Calculations on MnFe$_{2}$ (Cmcm) with PET-OMat-S (machine-learned potential) (remark: without LO-TO splitting) yield a highest phonon wavenumber at q = 0 (without LO–TO splitting) of 292 cm⁻¹. Calculations on Co2Si (Fm-3m) (+2% biaxial strain in the (001) plane, other dimensions held) with HSE06 (remark: without LO-TO splitting) yield a highest phonon wavenumber at q = 0 (without LO–TO splitting) of 423 cm⁻¹. Calculations on C11b Ti$_{2}$Pd (-0.75% (110) biaxial strain) with vdW-DF3-opt2 yield a DOS within ~0.2 eV of E$_{F}$ of 0.623 states/eV per atom, a mean Fermi velocity ⟨v$_{F}$⟩ of 4.141 10⁵ m/s, a strain energy of 1.293 meV/atom and an avg. in-plane stress (+ = tension) of -1.819 GPa. With PBEsol, we obtain for TaW$_{2}$MoAs$_{4}$ (Pmm2) an electron-phonon resistivity at 300 K of 22.9 uOhm cm.